With hybrid DFT (HSE06), we obtain for Ta1 V1 W2 (Fm-3m) an electronic density of states near the Fermi level (within about 0.2 eV) of 0.653 states/eV per atom and an avg. Fermi velocity vF of 7.144 10⁵ m/s.

Calculations on Co4 Fe5 Pt1 (P4/mmm) (+3.6% uniaxial strain along [001]) with DFT-PBEsol yield an electronic density of states near the Fermi level (within about 0.2 eV) of 0.795 states/eV per atom, a spin polarization around the Fermi energy of -57.81 %, a largest atomic spin magnetic moment of 2.784 Bohr magnetons, a strain energy per atom of 5.131 meV atom⁻¹ and an axial stress under uniaxial loading (tensile positive) of 4.162 GPa.

Calculations on Pd2 Se1 (P6_3/mmc) with DFT (LDA) yield an electronic density of states near the Fermi level (within about 0.2 eV) of 0.571 states/eV per atom.

When NpP (NaCl type, Fm-3m) is measured, the ordered moment is 1.8 μB (for Np, smaller of two moments in 3+3- structure). Calculations on NpP (P63/mmc) with PBEsol+SOC yield an electronic density of states near the Fermi level (within about 0.2 eV) of 1.553 states/eV per atom, a largest atomic spin magnetic moment of 3.170 Bohr magnetons and a largest magnitude of the atomic orbital moment μL of 2.684 Bohr magnetons.